At the PET-MAD-S 1.6 (machine-learned potential) level, wurtzite AlP (at 3 GPa) shows a mean lattice thermal conductivity at 300 K of 124.0 W/(m K), a lattice thermal conductivity across the c axis at 300 K of 125.6 W/(m K), a lattice thermal conductivity along the c axis at 300 K of 120.8 W/(m K) and a mean lattice thermal conductivity at 300 K with a single isotope of each element of 124.0 W/(m K). When AlP (F-43m) at ambient pressure is measured, the thermal conductivity is 0.9 W/(cm K) (300 K). When AlP (zincblende, F-43m) at ambient pressure is measured, the thermal conductivity is 0.9 W/(cm K) and the thermal conductivity is 90 W/(m K) (298 K).
At the PET-MAD-S 1.6 (machine-learned potential) level, ordered In0.5Al0.5N (P3m1, #156) shows a mean lattice thermal conductivity at 300 K of 98.36 W/(m K), a lattice thermal conductivity across the c axis at 300 K of 107.1 W/(m K), a lattice thermal conductivity along the c axis at 300 K of 80.95 W/(m K) and a mean lattice thermal conductivity at 300 K with a single isotope of each element of 99.48 W/(m K).
At the PET-OMat-S (machine-learned potential) level, ordered Mg0.5Zn0.5O (Pmmn, #59) shows a mean lattice thermal conductivity at 300 K of 8.502 W/(m K) and a mean lattice thermal conductivity at 300 K with a single isotope of each element of 8.606 W/(m K).
At the PET-OMat-S (machine-learned potential) level, the gallium aluminum phosphide GaAl2P3 (I-4m2, #119) (at 2 GPa) shows a mean lattice thermal conductivity at 300 K of 42.68 W/(m K), a lattice thermal conductivity across the c axis at 300 K of 47.29 W/(m K) and a mean lattice thermal conductivity at 300 K with a single isotope of each element of 43.65 W/(m K).
At the PET-OMat-S (machine-learned potential) level, InGaPSb (R3m, #160) (remark: metallic, and in good metals electrons carry most of the heat; the lattice part leaves out scattering by electrons, so may be too high) shows a mean lattice thermal conductivity at 300 K of 3.236 W/(m K), a lattice thermal conductivity across the c axis at 300 K of 3.258 W/(m K), a lattice thermal conductivity along the c axis at 300 K of 3.193 W/(m K) and a mean lattice thermal conductivity at 300 K with a single isotope of each element of 3.250 W/(m K).
At the DFT (r2SCAN) level, CuAu-ordered CuAlS2 shows a mean lattice thermal conductivity at 300 K of 10.77 W/(m K), a lattice thermal conductivity across the c axis at 300 K of 12.07 W/(m K) and a mean lattice thermal conductivity at 300 K with a single isotope of each element of 10.84 W/(m K).
At the DFT-PBEsol level, Zr2SiGeO8 (I-4m2) shows a mean lattice thermal conductivity at 300 K of 12.74 W/(m K), a lattice thermal conductivity across the c axis at 300 K of 12.61 W/(m K), a lattice thermal conductivity along the c axis at 300 K of 12.99 W/(m K) and a mean lattice thermal conductivity at 300 K with a single isotope of each element of 12.92 W/(m K).
According to PET-OMat-S (machine-learned potential), the magnesium zirconium nitride MgZrN2 (R-3m, #166) (at 15 GPa) has a mean lattice thermal conductivity at 300 K of 26.85 W/(m K), a lattice thermal conductivity across the c axis at 300 K of 29.31 W/(m K), a lattice thermal conductivity along the c axis at 300 K of 21.91 W/(m K) and a mean lattice thermal conductivity at 300 K with a single isotope of each element of 28.36 W/(m K).